First-principles data

Compound	System	Functional	Remark	Result
aqueous Si–Si hydrolysis of the silicon model cluster Si(OH)3–SiH3	2 additional explicit water molecules, pure water, associative mechanism	ωB97M-V/C-PCM//B3LYP-D4	this method missed its lab check; in ωB97M-V/SMD it lies below a neighboring minimum, so is no barrier from that side	Gibbs energy of the first transition state relative to the separated reactants (Si-O forms and 2 H transfers, 25 °C) 102.0 kJ/mol; Gibbs energy of the second transition state relative to the separated reactants (H transfer, 25 °C) 95.7 kJ/mol; Gibbs energy of the fourth transition state relative to the separated reactants (H transfer, 25 °C) 92.1 kJ/mol
cleavage of the Si–H bond in the silicon cluster model SiH(SiH3)2–H by NH3 in aqueous solution	direct reaction in 1 M etchant without forming an adduct, 3 extra explicit solvent waters	r2SCAN-D4/SMD//B3LYP-D4	this method missed its lab check; no saddle was found, so a constrained structure stands in for it	Gibbs energy of the first transition state relative to the separated reactants (Si-N forms and Si-H breaks, 25 °C) 154.6 kJ/mol
aqueous cleavage of the Si-N bond of SiF3-NHSiH3 (a cluster model of silicon nitride) by water (helped by acetic acid)	3 extra explicit H2O, [etchant] = 1 M, associative pathway	r2SCAN-D4/SMD//B3LYP-D4	this method missed its lab check; no saddle was found, so a constrained structure stands in for it	Gibbs energy of the first transition state relative to the separated reactants (Si-O forms, 25 °C) 25.3 kJ/mol; Gibbs energy of the fourth transition state relative to the separated reactants (Si-N breaks, 25 °C) -9.9 kJ/mol
the aqueous cleavage of the Si-H bond of Si(SiH3)(CH3)(OH)-H (a cluster model of silicon with carbon) by water	3 further explicit waters, in pure water, associative path	r2SCAN-D4/SMD//B3LYP-D4	this method missed its lab check; in ωB97M-V/SMD it lies below a neighboring minimum, so is no barrier from that side	Gibbs energy of the first transition state relative to the separated reactants (Si-O forms and H transfer, 25 °C) 91.0 kJ/mol